Simulation summary

## hafnium in No. 229
WC results
density of states within about 0.4 eV of the Fermi level: 1.844 states/eV per atom

## Cd8La2LiZn in No. 25
MS-B86bl results
density of states within about 0.4 eV of the Fermi level: 0.489 states/eV per atom